Relaxed structures from a DFT study of a Si dangling bond (backed by two N and one O) near the interface of SiO2 on Si3N4

They can include metastable forms and reference structures, such as a clean host or a free molecule. Learned potentials proposed many of the starting structures, and made any amorphous part.

A reaction's end (H11N81O75Si97, charge +1, net moment 1 μB), relaxed in r2SCAN:
264
Lattice="11.3 0 0 0 11.3 0 0.0291 0.0511 25.4063" pbc="T T T"
O 6.283 10.136 0.124
Si 6.858 8.62 0.238
N 1.766 6.475 0.333
Si 3.215 9.726 0.311
O 10.501 10.598 0.303
O 8.995 5.914 0.377
N 10.706 7.873 0.421
Si 9.645 2.276 0.68
O 4.961 5.883 0.742
N 4.177 8.35 0.807
O 11.11 2.979 0.93
N 1.668 9.274 0.869
Si 1.153 2.013 1.077
Si 6.122 4.796 1.073
N 3.771 11.147 1.081
N 8.305 3.113 1.283
Si 3.47 3.834 1.307
Si 5.505 10.914 1.275
Si 10.005 6.631 1.425
N 6.264 1.044 1.597
O 2.57 2.525 1.649
N 5.08 3.507 1.688
N 9.256 0.874 1.802
N 6.616 7.954 1.817
Si 10.614 11.128 1.875
N 11.196 5.512 2
Si 1.516 6.136 1.964
Si 7.769 1.607 2.056
N 0.668 0.88 2.215
N 2.707 4.96 2.317
N 7.096 5.289 2.421
Si 5.024 8.412 2.374
Si 1.299 9.195 2.574
Si 5.51 2.157 2.711
Si 8.03 3.906 2.807
N 10.972 9.77 2.838
N 5.203 10.053 2.789
N 9.143 7.119 2.902
Si 3.754 11.019 2.884
Si 7.386 6.93 2.958
H 10.257 9.061 2.964
N 1.471 7.544 3.068
N 7.067 2.556 3.393
Si 10.975 4.618 3.458
H 3.608 6.896 3.479
N 2.379 10.184 3.505
N 4.303 1.267 3.623
N 0.877 3.423 3.726
N 9.487 3.845 3.734
N 4.4 7.484 3.687
Si 0.701 1.693 3.843
Si 2.384 4.241 3.844
H 9.719 1.879 4.109
N 10.452 1.269 4.437
Si 9.653 6.722 4.543
N 11.158 5.996 4.638
N 6.82 7.384 4.58
N 2.416 5.668 4.721
Si 1.341 6.919 4.728
N 1.957 1.138 4.9
N 3.436 3.523 4.981
Si 3.524 1.86 5.108
N 8.429 5.552 5.104
Si 1.89 10.71 5.1
H 7.404 2.452 5.214
Si 5.237 7.208 5.165
Si 9.022 4.019 5.462
N 0.322 10.4 5.664
Si 10.274 0.3 5.779
Si 7.78 6.843 5.927
N 9.263 7.773 5.855
N 8.062 2.702 5.96
Si 3.305 4.986 5.959
N 4.865 5.662 6.02
N 1.849 7.697 6.211
N 3.074 10.138 6.232
N 8.913 10.673 6.275
H 10.844 5.004 6.378
H 5.555 10.674 6.401
N 5.062 8.274 6.559
N 4.176 1.531 6.68
N 10.166 4.303 6.656
Si 3.352 8.52 6.802
Si 9.292 9.078 6.906
Si 4.287 11.126 6.965
N 10.739 0.85 7.304
N 2.274 5.163 7.367
Si 5.789 5.266 7.438
N 7.001 6.548 7.402
Si 0.359 10.635 7.375
Si 7.467 2.482 7.556
N 6.062 3.538 7.648
Si 1.822 6.788 7.745
N 7.696 9.155 7.756
Si 7.981 10.893 7.756
N 6.795 0.864 7.918
Si 6.328 8.132 7.865
N 10.761 9.283 7.952
N 1.633 0.202 8.146
Si 4.674 2.546 8.091
Si 10.25 3.791 8.249
N 0.584 3.154 8.268
N 3.162 7.683 8.327
Si 0.531 1.49 8.409
N 8.927 2.708 8.507
Si 1.956 4.058 8.633
N 4.22 10.837 8.692
N 3.264 3.082 8.883
N 4.898 5.539 8.855
N 0.577 6.946 8.945
Si 5.664 0.366 9.241
N 8.88 11.167 9.194
Si 0.238 8.603 9.307
Si 2.598 10.961 9.437
Si 4.293 7.013 9.45
N 5.613 8.144 9.473
Si 9.404 1.466 9.601
N 10.217 4.85 9.596
H 5.269 4.979 9.615
N 5.1 1.856 9.712
N 1.696 9.542 9.875
N 11.089 1.269 9.974
H 9.365 4.829 10.138
N 1.707 4.826 10.168
Si 0.242 5.734 10.211
N 6.469 10.646 10.305
Si 3.571 2.294 10.423
N 2.418 0.988 10.674
Si 8.055 11.178 10.684
N 10.9 8.687 10.897
Si 5.864 9.139 10.854
N 8.435 1.581 10.994
N 3.858 6.497 11.044
H 8.789 7.051 11.054
Si 0.653 0.863 11.378
Si 2.923 5.021 11.358
Si 1.171 9.213 11.475
N 3.678 3.48 11.715
N 11.161 6.25 11.845
Si 9.97 7.543 11.775
O 7.038 8.743 11.942
N 4.462 9.185 11.922
N 8.708 10.755 12.24
Si 3.76 7.645 12.326
N 0.946 10.679 12.287
N 2.03 8.013 12.414
Si 9.083 1.171 12.503
N 10.785 1.6 12.604
O 2.227 5.41 12.788
O 5.625 4.753 12.933
Si 1.146 6.61 12.942
Si 7.436 9.945 13.01
N 6.089 11.074 13.047
Si 4.545 3.55 13.253
N 9.629 8.17 13.333
Si 4.608 10.258 13.327
H 10.19 8.997 13.517
O 3.26 11.141 13.542
O 5.422 2.257 13.609
O 8.054 1.634 13.698
N 4.662 7.062 13.763
Si 1.697 10.753 13.811
Si 6.021 5.976 13.917
O 7.471 6.765 13.911
Si 6.515 1.154 13.974
Si 0.122 1.897 14.137
O 1.217 3.078 14.176
O 0.834 6.871 14.527
Si 8.429 7.958 14.531
O 0.909 0.569 14.644
O 3.619 3.767 14.618
O 1.515 9.429 14.691
N 7.579 9.454 14.66
N 4.851 9.56 14.916
O 10.278 2.219 15.216
O 6.207 5.175 15.332
Si 4.521 7.929 15.254
Si 2.266 3.299 15.404
O 6.396 0.541 15.492
Si 1.532 8.017 15.458
Si 6.296 10.198 15.639
O 3.052 7.631 15.844
O 9.134 7.789 15.978
O 2.457 1.882 16.234
O 5.637 7.416 16.348
O 1.527 4.356 16.452
Si 6.344 5.989 16.717
Si 10.263 2.004 16.807
O 10.51 5.801 16.844
O 0.817 8.237 16.887
O 8.78 1.53 17.179
Si 9.314 6.808 17.242
Si 1.718 0.904 17.349
O 0.111 0.98 17.274
O 6.197 9.963 17.258
Si 0.218 4.667 17.396
O 7.836 6.122 17.352
O 1.996 10.581 17.463
O 10.581 3.373 17.58
O 5.493 5.143 17.763
Si 1.233 9.267 18.077
O 4.719 2.788 18.366
Si 7.997 1.787 18.553
O 7.311 3.255 18.604
Si 5.863 10.767 18.625
O 2.288 1.574 18.722
Si 5.829 3.912 18.731
O 9.688 7.53 18.671
O 11.114 9.741 18.72
O 4.404 0.154 18.757
O 6.863 0.702 18.757
O 0.622 5.107 18.895
Si 3.855 1.638 19.11
O 2.097 8.414 19.19
Si 10.003 8.882 19.524
O 9.076 1.508 19.735
O 8.59 9.622 19.775
O 6.053 9.84 19.954
O 5.747 4.603 20.188
O 3.849 6.573 20.2
Si 0.781 4.986 20.483
Si 2.522 7.49 20.466
O 3.944 2.106 20.662
O 1.833 3.785 20.744
O 1.341 6.445 20.939
Si 7.393 9.833 20.863
O 10.631 8.819 21.042
Si 4.849 5.618 21.069
Si 8.973 0.995 21.254
O 10.692 4.555 21.308
Si 3.165 3.243 21.487
O 7.711 11.308 21.534
O 10.309 0.183 21.737
O 2.883 8.476 21.712
O 3.986 4.556 21.959
O 5.803 6.533 21.971
O 7.309 8.694 22.011
O 8.992 2.421 22.062
Si 10.861 9.986 22.16
Si 10.002 3.62 22.435
O 1.135 10.303 22.403
H 11.171 1.669 22.776
O 2.707 2.455 22.814
Si 6.823 7.392 22.873
O 0.034 2.625 22.955
Si 2.201 9.212 22.967
O 8.104 6.459 23.265
O 10.121 9.468 23.489
O 9.393 4.341 23.727
O 1.388 4.619 23.71
Si 1.543 2.973 23.752
O 1.269 8.152 23.779
O 3.651 6.538 23.983
O 3.235 9.823 24.062
N 6.109 7.769 24.383
Si 8.335 5.372 24.456
Si 2.496 5.528 24.564
O 1.474 1.852 24.897
O 6.926 4.756 25.005
O 3.245 4.197 25.146
Si 4.69 7.16 25.117
Si 9.946 9.274 25.085
O 8.427 8.887 25.332
Si 1.059 8.006 25.377

A reaction's end (H11N81O75Si97, charge +1, net moment 1 μB), relaxed in r2SCAN:
264
Lattice="11.3 0 0 0 11.3 0 0.0291 0.0511 25.4063" pbc="T T T"
Si 9.714 2.849 0.072
O 6.37 10.097 0.095
Si 6.887 8.559 0.202
N 1.777 6.456 0.301
Si 3.256 9.739 0.254
O 9.028 5.904 0.402
N 10.736 7.908 0.442
O 10.186 10.655 0.478
O 11.225 3.16 0.572
O 4.979 5.91 0.787
N 4.219 8.363 0.768
N 1.699 9.293 0.813
Si 1.094 2.026 0.972
N 3.842 11.148 1.031
Si 6.071 4.79 1.148
Si 5.581 10.913 1.22
N 8.586 2.938 1.312
Si 3.442 3.773 1.326
Si 10.036 6.672 1.446
N 6.34 1.064 1.499
O 2.492 2.495 1.658
N 5.061 3.495 1.741
N 6.65 7.917 1.794
Si 1.544 6.131 1.936
N 11.209 5.536 2.011
Si 10.492 11.108 2.041
Si 7.878 1.499 2.076
N 0.439 1.03 2.165
N 2.709 4.941 2.308
Si 5.07 8.421 2.342
N 7.163 5.236 2.408
N 8.924 0.261 2.531
Si 1.373 9.193 2.526
Si 5.584 2.132 2.667
N 5.274 10.063 2.742
Si 8.122 3.853 2.759
Si 3.826 11.029 2.837
N 9.158 7.131 2.908
N 11.09 9.753 2.87
Si 7.411 6.905 2.953
N 1.534 7.544 3.035
H 10.377 9.07 3.094
N 7.144 2.536 3.322
N 2.428 10.224 3.444
Si 10.99 4.673 3.485
H 3.577 7 3.452
N 4.365 1.267 3.595
N 0.871 3.471 3.747
N 4.42 7.511 3.657
Si 0.677 1.754 3.801
N 9.514 3.878 3.759
Si 2.391 4.264 3.843
H 9.716 1.995 4.203
N 10.419 1.3 4.421
N 11.173 6.051 4.646
Si 9.663 6.763 4.557
N 6.818 7.382 4.559
N 2.432 5.691 4.715
Si 1.368 6.949 4.707
N 1.963 1.167 4.814
N 3.445 3.539 4.967
Si 1.899 10.739 5.041
Si 3.543 1.875 5.062
N 8.447 5.595 5.112
Si 5.235 7.226 5.146
H 7.403 2.483 5.201
Si 9.014 4.062 5.468
N 0.331 10.439 5.63
Si 10.262 0.312 5.769
Si 7.776 6.877 5.922
N 9.254 7.817 5.851
N 8.053 2.74 5.95
Si 3.313 5.001 5.953
N 4.869 5.682 6.011
N 1.859 7.726 6.193
N 3.069 10.167 6.196
N 8.907 10.698 6.277
H 10.84 5.035 6.391
H 5.551 10.698 6.387
N 5.064 8.297 6.54
N 4.166 1.552 6.654
N 10.166 4.326 6.658
Si 3.354 8.549 6.785
Si 9.289 9.11 6.911
Si 4.28 11.15 6.943
N 10.748 0.879 7.277
Si 0.377 10.661 7.345
N 2.273 5.184 7.355
Si 5.787 5.289 7.432
N 6.998 6.575 7.396
Si 7.46 2.504 7.549
N 6.054 3.559 7.641
Si 1.824 6.811 7.729
N 7.691 9.18 7.757
Si 7.973 10.918 7.755
N 6.788 0.887 7.908
Si 6.322 8.156 7.86
N 10.772 9.316 7.933
N 1.633 0.227 8.134
Si 4.664 2.564 8.076
Si 10.246 3.811 8.25
N 0.579 3.174 8.266
N 3.163 7.708 8.311
Si 0.526 1.51 8.405
N 8.923 2.725 8.498
Si 1.952 4.081 8.624
N 4.213 10.856 8.671
N 4.893 5.562 8.846
N 3.257 3.102 8.874
N 0.575 6.97 8.926
Si 5.655 0.383 9.23
N 8.873 11.19 9.192
Si 0.239 8.628 9.294
Si 4.287 7.035 9.444
Si 2.594 10.981 9.428
N 5.606 8.167 9.467
Si 9.394 1.488 9.602
N 10.212 4.874 9.59
H 5.258 4.997 9.606
N 5.089 1.873 9.699
N 1.694 9.562 9.865
N 11.081 1.286 9.967
H 9.361 4.862 10.133
N 1.703 4.851 10.156
Si 0.239 5.76 10.199
N 6.459 10.667 10.299
Si 3.561 2.311 10.416
N 2.409 1.004 10.663
Si 8.044 11.199 10.685
N 10.894 8.706 10.882
Si 5.86 9.157 10.853
N 8.425 1.604 10.991
N 3.853 6.512 11.037
H 8.783 7.072 11.039
Si 0.64 0.879 11.377
Si 2.917 5.035 11.353
Si 1.166 9.229 11.465
N 3.656 3.487 11.717
N 11.156 6.272 11.832
Si 9.962 7.563 11.765
O 7.04 8.763 11.934
N 4.462 9.193 11.923
N 8.697 10.778 12.241
Si 3.754 7.656 12.326
N 0.938 10.693 12.277
N 2.023 8.028 12.406
Si 9.066 1.195 12.505
N 10.773 1.618 12.604
O 2.216 5.423 12.78
O 5.584 4.752 12.95
Si 1.136 6.624 12.936
Si 7.433 9.956 13.015
N 6.081 11.081 13.05
Si 4.503 3.55 13.274
N 9.614 8.179 13.326
Si 4.606 10.259 13.334
H 10.181 8.998 13.525
O 3.252 11.132 13.539
O 5.382 2.255 13.628
O 8.023 1.663 13.685
N 4.645 7.071 13.766
Si 1.688 10.756 13.805
Si 6.002 5.98 13.921
O 7.451 6.77 13.894
Si 6.494 1.163 13.98
Si 0.092 1.896 14.152
O 1.138 3.116 14.252
O 0.82 6.878 14.519
Si 8.416 7.952 14.529
O 0.917 0.585 14.629
O 3.566 3.76 14.634
O 1.481 9.435 14.686
N 7.575 9.455 14.664
N 4.849 9.564 14.924
O 10.215 2.124 15.219
O 6.201 5.182 15.333
Si 4.504 7.936 15.26
O 6.393 0.543 15.496
Si 2.225 3.297 15.456
Si 1.506 8.025 15.459
Si 6.295 10.2 15.654
O 3.029 7.649 15.841
O 9.119 7.755 15.973
O 2.43 1.864 16.251
O 5.609 7.412 16.358
O 1.51 4.338 16.542
Si 6.319 5.985 16.727
Si 10.226 1.937 16.816
O 10.485 5.775 16.875
O 0.787 8.23 16.887
O 8.763 1.436 17.224
O 0.096 0.936 17.28
Si 9.292 6.794 17.259
O 6.2 9.961 17.272
Si 1.701 0.87 17.364
O 7.804 6.125 17.374
Si 0.164 4.627 17.451
O 1.985 10.546 17.475
O 10.525 3.326 17.553
O 5.455 5.119 17.748
Si 1.226 9.232 18.096
O 4.695 2.739 18.323
O 7.281 3.229 18.536
Si 7.967 1.762 18.578
O 2.273 1.535 18.734
Si 5.797 3.87 18.693
O 9.675 7.514 18.684
Si 5.856 10.731 18.661
O 4.39 0.107 18.784
O 6.835 0.68 18.816
O 11.127 9.7 18.779
O 0.476 5.029 18.984
Si 3.843 1.602 19.107
O 2.095 8.348 19.18
Si 10.001 8.845 19.569
O 9.015 1.554 19.794
O 8.589 9.597 19.785
O 6.057 9.786 19.979
O 5.726 4.537 20.162
O 3.839 6.509 20.186
Si 2.518 7.429 20.462
O 3.943 2.105 20.64
Si 0.718 4.945 20.568
O 1.786 3.752 20.783
Si 7.404 9.783 20.886
O 1.323 6.407 20.957
Si 4.84 5.552 21.05
O 10.593 8.754 21.102
Si 8.953 0.963 21.291
Si 3.138 3.202 21.495
O 10.638 4.55 21.465
O 10.27 0.094 21.625
O 7.689 11.258 21.571
O 2.916 8.418 21.694
O 5.824 6.456 21.942
O 3.975 4.514 21.956
O 7.367 8.592 22.008
O 8.943 2.38 22.148
Si 10.882 9.988 22.149
O 1.173 10.268 22.316
Si 10.094 3.443 22.524
O 2.715 2.383 22.801
Si 6.853 7.287 22.849
Si 2.222 9.192 22.919
O 11.317 2.575 23.056
O 8.103 6.248 23.249
O 10.237 9.58 23.573
Si 1.481 2.842 23.693
O 1.47 4.534 23.722
O 1.29 8.142 23.748
O 3.679 6.494 23.982
O 3.267 9.808 24.009
O 9.402 4.055 24.087
N 6.146 7.678 24.364
Si 8.293 5.323 24.555
Si 2.534 5.46 24.558
H 9.606 1.626 24.783
O 1.564 1.721 24.874
O 6.935 4.649 25.119
Si 4.7 7.136 25.104
Si 9.928 9.298 25.127
O 3.344 4.192 25.182
O 8.444 8.726 25.201
Si 1.085 8 25.341

A reaction's end (H11N81O75Si97, charge +1, net moment 1 μB), relaxed in r2SCAN:
264
Lattice="11.3 0 0 0 11.3 0 0.0291 0.0511 25.4063" pbc="T T T"
Si 9.746 2.821 0.045
O 6.323 10.108 0.08
Si 6.881 8.585 0.204
N 1.768 6.466 0.295
Si 3.233 9.736 0.255
O 9.016 5.916 0.391
N 10.719 7.924 0.427
O 10.303 10.7 0.391
O 11.235 3.217 0.575
O 4.985 5.921 0.78
N 4.208 8.367 0.769
N 1.682 9.291 0.815
Si 1.076 2.052 0.992
N 3.798 11.15 1.033
Si 6.065 4.792 1.141
Si 5.532 10.927 1.198
N 8.606 2.871 1.287
Si 3.426 3.789 1.329
Si 10.026 6.686 1.432
N 6.273 1.083 1.474
O 2.48 2.508 1.673
N 5.043 3.517 1.746
N 6.646 7.931 1.796
Si 1.536 6.152 1.933
Si 7.827 1.478 2.016
N 11.203 5.559 2
Si 10.479 11.117 1.981
N 0.365 1.08 2.181
N 2.703 4.966 2.305
Si 5.061 8.43 2.341
N 8.853 0.204 2.426
N 7.175 5.226 2.388
Si 1.349 9.21 2.526
Si 5.556 2.146 2.66
Si 8.126 3.831 2.74
N 5.259 10.079 2.733
N 11.049 9.77 2.849
Si 3.802 11.04 2.839
Si 7.409 6.9 2.944
N 9.152 7.143 2.901
N 1.521 7.563 3.038
H 10.352 9.056 3.032
H 8.422 10.851 3.077
N 7.134 2.524 3.285
N 2.398 10.245 3.444
Si 10.987 4.687 3.469
H 3.572 7.013 3.457
N 4.349 1.275 3.596
N 0.876 3.498 3.738
N 9.515 3.887 3.725
N 4.417 7.522 3.659
Si 0.646 1.789 3.84
Si 2.392 4.286 3.842
H 9.646 1.799 4.104
N 10.449 1.38 4.537
N 11.174 6.058 4.638
Si 9.662 6.763 4.552
N 6.819 7.369 4.553
N 2.44 5.711 4.715
Si 1.365 6.961 4.71
N 1.951 1.185 4.824
N 3.443 3.551 4.963
Si 3.532 1.887 5.066
N 8.46 5.586 5.112
Si 5.236 7.226 5.145
Si 1.89 10.757 5.053
H 7.372 2.496 5.204
Si 9.027 4.04 5.444
N 0.336 10.444 5.659
Si 10.284 0.335 5.812
N 9.249 7.821 5.841
N 8.035 2.746 5.94
Si 7.78 6.865 5.919
Si 3.314 5.009 5.953
N 4.873 5.684 6.011
N 1.856 7.734 6.197
N 3.079 10.174 6.186
N 8.914 10.705 6.271
H 10.863 4.998 6.363
H 5.556 10.706 6.383
N 5.068 8.3 6.536
N 10.183 4.296 6.633
N 4.167 1.559 6.653
Si 3.356 8.556 6.782
Si 9.292 9.109 6.908
Si 4.284 11.155 6.94
N 10.744 0.852 7.339
N 2.275 5.186 7.355
Si 5.791 5.288 7.432
N 7.001 6.574 7.394
Si 0.38 10.648 7.373
Si 7.463 2.506 7.545
N 6.058 3.56 7.645
Si 1.827 6.814 7.73
N 7.692 9.183 7.748
Si 7.977 10.918 7.755
N 6.792 0.887 7.907
Si 6.325 8.157 7.856
N 10.769 9.299 7.941
N 1.649 0.218 8.143
Si 4.668 2.564 8.079
Si 10.257 3.799 8.232
N 0.592 3.164 8.261
N 3.168 7.712 8.308
Si 0.546 1.501 8.427
N 8.93 2.718 8.488
Si 1.957 4.079 8.623
N 4.222 10.852 8.669
N 4.894 5.562 8.844
N 3.264 3.102 8.877
N 0.583 6.965 8.932
Si 5.661 0.382 9.229
N 8.876 11.182 9.193
Si 0.24 8.618 9.301
Si 4.29 7.036 9.442
Si 2.606 10.972 9.436
N 5.612 8.166 9.465
Si 9.407 1.479 9.594
N 10.219 4.867 9.571
H 5.256 4.996 9.604
N 5.094 1.87 9.699
N 1.698 9.556 9.871
N 11.092 1.285 9.982
H 9.361 4.86 10.103
N 1.706 4.843 10.156
Si 0.242 5.749 10.196
N 6.462 10.666 10.3
Si 3.567 2.307 10.418
N 2.42 0.998 10.67
Si 8.048 11.198 10.685
N 10.897 8.7 10.888
Si 5.863 9.156 10.851
N 8.437 1.601 10.986
N 3.854 6.51 11.035
H 8.787 7.064 11.034
Si 0.647 0.875 11.389
Si 2.92 5.031 11.351
Si 1.168 9.224 11.47
N 3.66 3.483 11.717
N 11.157 6.262 11.829
Si 9.964 7.553 11.765
O 7.041 8.76 11.934
N 4.463 9.191 11.921
N 8.699 10.777 12.242
Si 3.756 7.653 12.324
N 0.942 10.688 12.284
N 2.025 8.022 12.408
Si 9.071 1.194 12.503
N 10.777 1.613 12.612
O 2.22 5.418 12.778
O 5.586 4.747 12.948
Si 1.138 6.616 12.933
Si 7.436 9.954 13.014
N 6.083 11.079 13.049
Si 4.505 3.546 13.275
N 9.614 8.17 13.325
Si 4.608 10.257 13.332
H 10.184 8.987 13.526
O 3.254 11.13 13.543
O 5.383 2.251 13.629
O 8.025 1.663 13.681
N 4.647 7.068 13.763
Si 1.69 10.751 13.811
Si 6.002 5.975 13.919
O 7.451 6.763 13.893
Si 6.497 1.161 13.978
Si 0.094 1.891 14.159
O 1.143 3.109 14.253
O 0.821 6.87 14.517
Si 8.415 7.946 14.526
O 0.918 0.578 14.637
O 3.569 3.756 14.636
O 1.484 9.428 14.688
N 7.576 9.451 14.662
N 4.85 9.561 14.921
O 10.218 2.127 15.225
O 6.196 5.177 15.332
Si 4.506 7.932 15.257
O 6.397 0.539 15.494
Si 2.228 3.293 15.458
Si 1.509 8.015 15.456
Si 6.296 10.197 15.651
O 3.033 7.641 15.838
O 9.116 7.747 15.97
O 2.431 1.861 16.256
O 5.612 7.41 16.355
O 1.511 4.336 16.541
Si 6.315 5.98 16.726
Si 10.226 1.936 16.82
O 10.482 5.765 16.87
O 0.789 8.219 16.884
O 8.759 1.442 17.223
O 0.093 0.931 17.281
Si 9.289 6.784 17.253
O 6.198 9.96 17.269
Si 1.699 0.866 17.365
O 7.802 6.115 17.371
Si 0.167 4.624 17.45
O 1.984 10.542 17.473
O 10.532 3.321 17.563
O 5.447 5.122 17.748
Si 1.221 9.228 18.09
O 4.682 2.743 18.333
O 7.27 3.232 18.533
Si 7.96 1.767 18.575
O 2.265 1.529 18.738
Si 5.787 3.874 18.696
O 9.671 7.506 18.676
Si 5.851 10.733 18.656
O 4.386 0.109 18.781
O 6.831 0.681 18.811
O 11.116 9.7 18.757
O 0.482 5.035 18.98
Si 3.835 1.6 19.112
O 2.083 8.347 19.182
Si 9.996 8.842 19.552
O 9.006 1.565 19.792
O 8.584 9.592 19.777
O 6.052 9.786 19.974
O 5.721 4.542 20.165
O 3.828 6.506 20.189
Si 2.507 7.428 20.463
O 3.933 2.096 20.649
Si 0.715 4.941 20.564
O 1.782 3.747 20.782
Si 7.4 9.782 20.877
O 1.317 6.403 20.962
Si 4.83 5.551 21.054
O 10.602 8.75 21.077
Si 8.949 0.962 21.284
Si 3.13 3.197 21.501
O 10.635 4.538 21.455
O 10.27 0.092 21.602
O 7.687 11.255 21.564
O 2.907 8.419 21.693
O 5.808 6.461 21.949
O 3.969 4.509 21.959
O 7.359 8.594 22
Si 10.876 9.984 22.126
O 8.939 2.37 22.154
O 1.163 10.271 22.312
Si 10.084 3.443 22.522
O 2.699 2.382 22.809
Si 6.844 7.294 22.846
Si 2.211 9.195 22.916
O 11.3 2.576 23.082
O 8.091 6.255 23.244
O 10.202 9.555 23.53
Si 1.472 2.851 23.705
O 1.465 4.544 23.714
O 1.275 8.148 23.743
O 3.678 6.503 23.982
O 3.252 9.808 24.01
O 9.397 4.073 24.062
N 6.152 7.691 24.367
Si 8.285 5.325 24.545
Si 2.527 5.472 24.554
O 1.551 1.74 24.896
O 6.936 4.637 25.117
Si 4.7 7.148 25.102
Si 9.94 9.332 25.1
O 3.331 4.201 25.182
O 8.441 8.813 25.245
Si 1.07 8.005 25.335
